O1 Sc2 [#141], temperature: 1600 by PET-MAD -> maximum minus minimum axial CTE (300–1600 K, uMLIP MD) 3.4 10⁻⁶/K